DFT results

## Cs2Na2Tl2BiSb [Pm, monoclinic]
LAK results
remark: doubtful: it includes the strain energy of another functional's geometry
CsNaTlBi–CsNaTlSb mixing energy (R3m endmembers as reference): 0.828 meV atom⁻¹